crystal & space group & case & functional & remark & result \\
\hline
orthorhombic SnAu₃Ba₂Sb₄ & No. 21 & Ca(Ba) center, 1 in 6 & r2SCAN meta-GGA & doubtful: the cells may differ in a second way, such as a distortion that only some of them made, so their differences needn't come from the stated change & unit-cell parameter a 7.204 angstrom; unit cell dimension b 7.381 angstrom; c-axis lattice parameter 10.73 angstrom; mean distance between the dopant and its 18 nearest neighbours 3.735 angstrom; atomic volume change ΔΩ/Ω0 0.546 % \\
NiAg2Zn5 & I4/mmm & (100) surface, 10.0 Å film & GAM & doubtful: it includes the strain energy of another functional's geometry & surface energy per unit area 1.07 J/m2 \\